We ran DFT (PBE) on Pb2TiSiO6 [P4/mmm, tetragonal] and found that its heat of formation is -2.02 eV per atom.

We ran SevenNet-l3i5 (machine-learned potential) on ordered LiTa0.5Nb0.5O3 [P4/m, tetragonal] (remark: without LO-TO splitting) and found that its highest optical phonon frequency at Γ is 859 cm^-1.

We ran GFN1-xTB (tight binding) on ordered WS0.5Se1.5 [P-3m1, trigonal] (P-3m1 site ordering, fraction of unlike pairs = 5%) and found that its energy relative to the P-3m1 ordering with 20% unlike pairs is 2.895 meV atom⁻¹.

We ran MACE-MPA-0 (machine-learned potential) on Ti3SiGe4 [P-43m] and found that its cell volume per atom is 26.2 Å3/atom.

We ran DFT (PBE) on HfWN2 [P-6m2, hexagonal] and found that its cell volume per atom is 12.7 Å3/atom.

We ran DFT-LDA on ordered Sn0.5Ge2.5N4 [R-3m, rhombohedral] and found that its cell volume per atom is 10.3 Å3/atom.

When TaWSe4 [P-3m1] is calculated with DFT (PBE), the average DOS within approximately ±0.4 eV of the Fermi level is 0.350 states/eV per atom.

When ordered Mn2In0.5Al0.5B2 [Cmmm, orthorhombic] is calculated with DFT (r2SCAN), the average DOS within approximately ±0.2 eV of the Fermi level is 0.396 states/eV per atom, the spin polarisation of the electronic states near the Fermi level is -54.24 % and the largest atomic spin magnetic moment is 2.827 μ_B.

We ran revPBE on CsBiO2 [C2/c] and found that its theoretical band gap E_g is 2.45 eV.

When ordered PbS0.125Se0.875 [Amm2, orthorhombic] is calculated with rev-vdW-DF2, the cell volume per atom is 29.0 Å3/atom.

When InGa2P3 [I-4m2, tetragonal] (under uniaxial strain of -3.6% in the [100] direction, other dimensions fixed) is calculated with HSE06@PBE, the theoretical direct band gap is 1.956 eV.

We ran PBE+U on Cs2RbMnO3 [P212121, orthorhombic] and found that its magnetic moment per atom is 0.00 μ_B/atom.

We ran DFT-LDA on HfSnO4 [Pmmm, orthorhombic] and found that its m_e* is 0.30 m_0.

We ran MACE-MPA-0+D3(BJ) (machine-learned potential) on a 2D sheet of MoS2 (biaxial in-plane strain ε = +2%) and found that its softest optical mode frequency at q = 0 (negative if unstable) is 247.6 cm^-1.

We ran SevenNet-0 (machine-learned potential) on ordered In0.6Al0.4As [Cm, monoclinic] and found that its bulk modulus K is 50 GPa.

When Cu3TaSe2S2 [Cmm2, orthorhombic] (-1% (001) biaxial strain) is calculated with DFT (PBEsol), the E_strained − E_unstrained is 1.711 meV atom⁻¹ and the average of the two in-plane principal stresses (tension taken as positive) is -1.144 GPa.